DD-PBE0 on HSE06 geometries gives H at an interstitial site neighboring H at an interstitial site in rutile (titania) (charge +1, spin 1/2, about C1 symmetry, nucleus: Ti with 6 O at 1.99 to 2.04 Å, with the most spin) (remark: hardly checked against measurements for such a metal; this charge is never the stable one; the orbital term is left out, and may be large) an axial ⁴⁷Ti hyperfine coupling b (A∥ = a + 2b) of 10.5 MHz.